Computed values

surface decomposition of SiHF$_{2}$* to SiHF* + F* on the Si termination of TaSi$_{2}$(10$\bar{1}$2) by optB88-vdW//rev-vdW-DF2 (remark: the same calculation in rev-vdW-DF2 missed its lab check; the surface itself rearranges) => reaction barrier measured from the adsorbed reactant 0.23 eV
clean Si(001)-2×1, reaction P (adatom) + Si (top layer) → P (top layer) + Si (adatom) (an adatom's exchange into the top layer), 2.36 nm² cell by r2SCAN+rVV10 (remark: a bare dimer is flat rather than buckled in some state; the path was followed in a higher electronic state) => ZPE contribution to the reaction energy ΔE -0.01 eV
LiAu$_{3}$Sn$_{4}$ (P6$_{3}$mc), r2SCAN structure by r2SCAN + SOC + Boltzmann transport with a constant mean free path (remark: the same calculation in r2SCAN missed its lab check; so anisotropic that a polycrystal's value can lie far from the mean) => effective carrier density derived from the magnitude of the averaged Hall coefficient at 295 K 3.05 ×10²² cm⁻³, carrier Hall mobility normalised to a mean free path of 1 nm at 295 K 0.988 cm² V⁻¹ s⁻¹
gaseous InMe2(OMe), name: methoxodimethylindium by ωB97M-V without VV10//ωB97X-D3(BJ) => permanent dipole moment (PDM) 2.37 D
gas-phase reaction SiH3(tBu) → SiH3 + tBu by a collision-limit estimate on PBE0-D3(BJ) (remark: not checked against measurements) => log10 of an upper bound on the high-pressure rate constant in s⁻¹ at 200 °C -14.3, log10 of an upper bound on the high-pressure rate constant in s⁻¹ at 300 °C -8.4, log10 of an upper bound on the high-pressure rate constant in s⁻¹ at 400 °C -4.3
defective WZ Al$_{0.83}$Sc$_{0.17}$N ([V$_{cation}$] = 2.08% of cation sites, [V_N] = 2.08% of N sites, mutually compensating), stress-free, one quasi-random Al39Sc8N47 cell by HSE06 hybrid DFT (remark: this method missed its lab check) => calculated VBM–CBM gap (counting any defect levels) 2.19 eV
α-cristobalite SiO$_{2}$(101) slab with single (Q3) silanols at a coverage of 4.9 nm⁻², C atom (in C6H15HfN2; bonded to 3 H and N; one of 2 alike) of the adsorbed product of the step O-Hf(NEtMe)3* → O-Hf(NEtMe)(NMeCHMe)* + HNEtMe (earlier: Hf(NEtMe)4 binds at O-H and loses NEtMe as HNEtMe), coverage 0.61 per nm² by r2SCAN on r2SCAN+rVV10 geometries (remark: the product may have lower forms) => net Bader charge of the carbon atom in the ground state 0.44 e, final-state partial charge on C from Bader analysis, including the charge of the core hole -0.72 e, increase in the adsorbate's Bader electron population with the core hole (an overestimate of the charge transfer) 0.11, max–min spread in initial-state C 1s chemical shifts among like atoms 0.33 eV
AlF adsorbed on Mo(111) by optB88-vdW//rev-vdW-DF2 (remark: the same calculation in rev-vdW-DF2 missed its lab check on binding energies) => ΔG$_{ads}$ (harmonic approximation, 200 °C, 10 Pa) -1.77 eV, ΔG$_{ads}$ (harmonic approximation, 300 °C, 10 Pa) -1.53 eV, ΔG$_{ads}$ (harmonic approximation, 400 °C, 10 Pa) -1.29 eV
the reaction AlHCl* → AlH* + Cl* on W(110) by harmonic transition-state theory on RPBE//rev-vdW-DF2 => log10 of the rate constant of the forward reaction in s⁻¹ at 200 °C 2.6, log10 of the rate constant of the forward reaction in s⁻¹ at 300 °C 4.3, log10 of the rate constant of the forward reaction in s⁻¹ at 400 °C 5.4, log10 of the reverse rate coefficient in s⁻¹ per surface site at 300 °C, for unit coverages of the reacting species 8.5
amorphous Si$_{3}$N$_{4}$, surface groups: 4.3 NH$_{2}$/nm² + 4.3 NH/nm², reaction N-H* + HfCp(NMe2)3 → N-Hf(C5H5)(NMe2)2* + HNMe2 (HfCp(NMe2)3 = (cyclopentadienyl)tris(dimethylamido)hafnium) at a full inhibitor layer of CF3COOH (bound by CF3COOH + NH2* → C2O2F3* + NH3; 3.4 per nm²), less one molecule per cell,, 1.16 nm² cell by r2SCAN+rVV10 (remark: not checked against measurements; an unconfirmed saddle; its edge-sharing tetrahedra may be unusually reactive; one patch of a glass that a learned potential made; the slab has a lower form) => energy of the transition state with respect to the separated reactants 0.43 eV, energy barrier with respect to the adsorbed state 1.46 eV, inhibitor-induced shift in transition-state energy (inhibited minus uninhibited surface, each at its best site) 0.91 eV
the reaction Al(N(CH3)2)2(Cp)* → Al(N(CH3)2)(Cp)* + N(CH3)2* on Al-terminated RuAl(100) by r2SCAN+rVV10//rev-vdW-DF2 (remark: this method puts whole depositions too far uphill) => Δ$_{r}$E for separately adsorbed species 0.62 eV
amorphous InGaZnO4 of low density (5.53 g/cm³), O atom (bonded to 1 In, 1 Ga and 1 Zn; 2.99 Å from the defect) at interstitial H (charge -1; as H on metal; nearest metals Zn at 1.7 Å, Zn at 1.7 Å, Ga at 3.3 Å, Zn at 3.5 Å and In at 3.7 Å) by LAK on r2SCAN geometries (remark: such values missed their lab check; a learned potential made the glass; usually not the lowest form at this charge) => oxygen-17 quadrupolar coupling C_Q 3.68 MHz